Au8Mn4Pd3 [No. 123] by DFT (r2SCAN) → theoretical band gap Eg 0.0 eV
ferric arsenate [No. 2] by r²SCAN+U → electric field gradient Vzz at Fe 2.16 ×10²¹ V/m², EFG asymmetry parameter η at the Fe site 0.63, electric field gradient Vzz at As 4.29 ×10²¹ V/m², EFG asymmetry parameter η at the As site 0.60, size of the As NMR quadrupolar coupling CQ 32.3 MHz, highest ν_NQR(As) 17.1 MHz
Br6InNpRb2 [No. 14] by r²SCAN+rVV10 shifted to the HSE06 gap → long-wavelength limit of the optical refractive index n∞ 1.81, high-frequency dielectric constant 3.28, refractive index at 589 nm 1.86, double refraction at long wavelengths 0.036, birefringence at a wavelength of 589 nm 0.042, Vd 24
ZnCr2O6 [C2/m] by r²SCAN+U → C44 30.7 GPa, C55 45.7 GPa, C66 17.5 GPa, C15 -19.0 GPa, C25 -14.2 GPa, C35 -18.2 GPa
CoRuSe4 [P21/c] by DFT (r2SCAN) → mean Bader effective charge QB of Co 0.57 e, mean Bader effective charge QB of Ru 0.42 e, mean Bader effective charge QB of Se -0.25 e
Cs2Pb2Se3 [No. 15] by r²SCAN+rVV10 → cell volume per atom 36 Å3/atom
Mg2MoNa3O6 [No. 12] by r²SCAN+U shifted to the HSE06 gap → long-wavelength limit of the optical refractive index n∞ 1.96, high-frequency dielectric constant 3.84, refractive index at 589 nm 2.09, double refraction at long wavelengths 0.145, birefringence at a wavelength of 589 nm 0.294, photon energy hν at the 1 per micron onset of direct absorption 2.02 eV
CaCu8Zn3 [No. 156] by DFT (r2SCAN) → Cu 3d orbital occupancy per atom 9.8, normalized first moment of the occupied Cu 3d projected density of states about EF -3.17 eV, Zn 3d orbital occupancy per atom 10, normalized first moment of the occupied Zn 3d projected density of states about EF -7.47 eV
BiGeLa4N [No. 63] by r²SCAN+rVV10 → maximum ρλ over the transport axes 61.8 ×10⁻¹⁶ Ω m², spin polarisation of the current 5 %
C6H8Ag5N3O11S2 [No. 12] by hybrid DFT (HSE06) → theoretical direct band gap 3.41 eV, theoretical band gap with SOC 3.35 eV
C13H18N4O2S [No. 2] by r²SCAN+rVV10 → mean Bader effective charge QB of C 0.33 e, mean Bader effective charge QB of H 0.14 e, mean Bader effective charge QB of O -1.19 e, mean Bader effective charge QB of N -1.08 e, mean Bader effective charge QB of S -0.10 e
BaF7FeMn [No. 9] by hybrid DFT (HSE06) → theoretical direct band gap 3.07 eV
Fr2KAs [P63/mmc] by r²SCAN+rVV10 → energy above the convex hull 0.0 meV/atom, volumetric mass density 5.13 g cm⁻³, energy of formation including the spin-orbit interaction -0.430 eV per atom
Bi2FeHf2Ni [No. 122] by DFT (r2SCAN) → energy separation ΔE to the next valence band 0.00 eV
C13H9FN4O4 [No. 2] by r²SCAN+rVV10 → C 2p orbital occupancy per atom 2.7, barycentre of the filled part of the C 2p band referenced to the valence band edge Ev -5.23 eV, H 1s orbital occupancy per atom 0.6, barycentre of the filled part of the H 1s band referenced to the valence band edge Ev -6.27 eV, O 2p orbital occupancy per atom 4.4, barycentre of the filled part of the O 2p band referenced to the valence band edge Ev -4.01 eV
BiInS2 [No. 11] by r²SCAN+rVV10 → average volume of bismuth atoms by Bader partitioning 35.0 Å³, average volume of indium atoms by Bader partitioning 15.3 Å³, average volume of sulfur atoms by Bader partitioning 27.6 Å³
Cr2FeMnN [No. 123] by DFT (r2SCAN) → electronic DOS at the Fermi energy 0.48 per eV per atom
K2Am2Ti3O10 [Fmm2] by r²SCAN shifted to the HSE06 gap → n (E ∥ a, λ = 589 nm) 2.26, RI at 589 nm (along b) 2.29, refractive index at 589 nm for light polarized along c 2.18
AuTi2W [No. 123] by DFT (r2SCAN) → maximum ρλ over the transport axes 12.3 ×10⁻¹⁶ Ω m²
Pd4TaTi [No. 123] by DFT (r2SCAN) → formation energy from the elements -0.6 eV per atom
VP2O7 [Fdd2] by hybrid DFT (HSE06) → max. abs. magnetic moment per V atom (within atomic spheres) 0.71 μ_B, max. abs. magnetic moment per O atom (within atomic spheres) 0.12 μ_B
Ba2Pd3Si5 [Ibam] by DFT (r2SCAN) → electronic DOS at the Fermi energy 0.40 per eV per atom
O9ScSr3Ti2 [No. 164] by DFT (r2SCAN) → shortest Ti–O bond length 1.91 Å, shortest Sc–O bond length 2.06 Å, shortest Sr–O bond length 2.79 Å
Nb2Se6V [No. 2] by r²SCAN+rVV10 → incompressibility 30 GPa
Cl2FGa [No. 52] by r²SCAN+rVV10 shifted to the HSE06 gap → photon energy hν at the 1 per micron onset of direct absorption 5.54 eV, theoretical optical absorption onset relative to Eg 0.17 eV, photon energy hν at the 10 per micron onset of direct absorption 6.44 eV, direct-transition absorption coefficient α(589 nm) 0.00 per μm, photovoltaic efficiency limit of a 0.5 μm film from direct optical transitions 0.0 %
LaO6Y3 [No. 5] by DFT (r2SCAN) → average volume of lanthanum atoms by Bader partitioning 19.3 Å³, average volume of yttrium atoms by Bader partitioning 13.2 Å³, average volume of oxygen atoms by Bader partitioning 16.5 Å³
Nb2Se6Ti [No. 12] by r²SCAN+rVV10 → average volume of titanium atoms by Bader partitioning 9.6 Å³, average volume of niobium atoms by Bader partitioning 13.4 Å³, average volume of selenium atoms by Bader partitioning 27.0 Å³
Cu4Ni4Pd [No. 139] by DFT (r2SCAN) → orbital-resolved DOS at EF for Ni 3d (eV⁻¹ per Ni atom) 1.07, orbital-resolved DOS at EF for Pd 4d (eV⁻¹ per Pd atom) 0.36, orbital-resolved DOS at EF for Cu 3d (eV⁻¹ per Cu atom) 0.20
AlBa [No. 194] by r²SCAN+rVV10 → bare plasma frequency ωpl 1.41 eV, rms Fermi velocity ⟨v_F²⟩^(1/2) 3.45 ×10⁵ m/s, resistivity–mean free path product (ρλ) 91.1 ×10⁻¹⁶ Ω m², minimum plasma frequency 1.40 eV, highest plasma frequency ωp in any direction 1.42 eV, ρλ product along the best axis 84.6 ×10⁻¹⁶ Ω m²
Mg3TiIr4 [P4/mmm] by DFT (r2SCAN) (remark: metallic, and in good metals electrons carry most of the heat) → Wiedemann–Franz electronic thermal conductivity at 300 K 150 W/(m K), Pugh's ratio B/G 1.92, P-wave velocity VP 4.94 km/s, transverse sound velocity 2.74 km/s, mean sound velocity vm 3.05 km/s, Debye characteristic temperature 371 K, minimum lattice thermal conductivity 0.97 W/(m K)
C7H10B2O5 [No. 2] by r²SCAN+rVV10 → Pugh's ratio B/G 2.24, P-wave velocity VP 4.18 km/s, transverse sound velocity 2.21 km/s, mean sound velocity vm 2.47 km/s, Debye characteristic temperature 354 K, minimum lattice thermal conductivity 1.1 W/(m K)
Al3CrTa2 [No. 166] by DFT (r2SCAN) → electric field gradient Vzz at Ta 6.30 ×10²¹ V/m², EFG asymmetry parameter η at the Ta site 0.01, size of the Ta NMR quadrupolar coupling CQ 483 MHz, highest ν_NQR(Ta) 104 MHz, electric field gradient Vzz at Cr 0.88 ×10²¹ V/m², EFG asymmetry parameter η at the Cr site 0.71